## SiOCH, modeled as methylated amorphous SiO2 with 2.8 Si-CH3 and 1.4 OH per nm², reaction O-H* + Ru(cymene)(chd) → O-Ru(cymene)(chd·H)* (Ru(cymene)(chd) = (1,3-cyclohexadiene)(p-cymene)ruthenium), 1.45 nm² supercell
ωB97M-V//r2SCAN+rVV10 results
remark: r2SCAN+rVV10 missed its lab check on barriers; a lower path may exist; one patch of a glass that a learned potential made; the slab may have a lower form
activation barrier (from the adsorbed state): 0.98 eV
transition-state energy (relative to the separated reactants): -0.10 eV

## (100) face of silicon in the 2×1 reconstruction, with each dimer passivated by one NH2 and one H and NH2 confined to one side of the row, etch step (*Si)2(*SiH)Si(NH2) + H2O(g) → (*Si)2(*SiH)Si(OH) + NH3(g) (H2O replacing NH2), 1.18 nm² surface cell
HSE06-D3(BJ)//r2SCAN+rVV10 with a ωB97M-V cluster correction results
remark: r2SCAN+rVV10 missed its lab check on barriers
activation barrier (from the adsorbed state): 0.86 eV
transition-state energy (relative to the separated reactants): 0.36 eV
reverse barrier (from the adsorbed products): 0.97 eV